Compound, Symmetry, Theory, Result
orthorhombic germanium(IV) selenide (GeSe2), Ibam, r²SCAN and r²SCAN+rVV10, ε_s 7.4
monoclinic PdAg2P2O7, C2/c, r²SCAN, energy above the hull (EAH) 0.0 meV atom⁻¹; atomization energy per atom 4.59 eV per atom; calculated density 4.95 g/cm^3
monoclinic InBi2S4F, C2/m, r²SCAN + SOC, S_undoped(900 K) -167 uV/K
hexagonal SnRhZr, P-62c, r²SCAN, one-dimensional rms displacement of Zr atoms at 298 K 0.078 Å; one-dimensional rms displacement of Rh atoms at 298 K 0.076 Å; one-dimensional rms displacement of Sn atoms at 298 K 0.073 Å
half-Heusler BiNiGd, -, r²SCAN and HSE06, electronic part of the relative permittivity (ε_el) 17.9; ε_0 − ε_∞ 2.93; RI 4.24; birefringence Δn 0.000; normal-incidence reflectance below the band gap 0.382; high-frequency polarizability α_∞ 13.9 Å³ per formula unit
ullmannite-type IrBiSe, -, r²SCAN, Raman shift of the strongest line 196 cm^-1; integrated intensity of the strongest Raman line as a percentage of the total 40; scattering efficiency of the strongest Raman-active phonon 24000 ×10⁻⁹ per cm per sr; differential Raman cross section per unit volume summed over all lines 61000 ×10⁻⁹ per cm per sr; mean optical dielectric constant 20.92
monoclinic Ge5F12, P2_1/c, r²SCAN+rVV10, vibrational free energy F_vib at T = 50 K 47 meV atom⁻¹; vibrational free energy F_vib at T = 100 K 44 meV atom⁻¹; vibrational free energy F_vib at T = 200 K 28 meV atom⁻¹; vibrational free energy F_vib at T = 298 K 3 meV atom⁻¹; vibrational free energy F_vib at T = 600 K -112 meV atom⁻¹; vibrational free energy F_vib at T = 1000 K -323 meV atom⁻¹
hexagonal Mo2Cs3Br9, P6_3/mmc, r²SCAN+U+rVV10, averaged Cs self-IFC 23 N/m; averaged Mo self-IFC 209 N/m; averaged Br self-IFC 68 N/m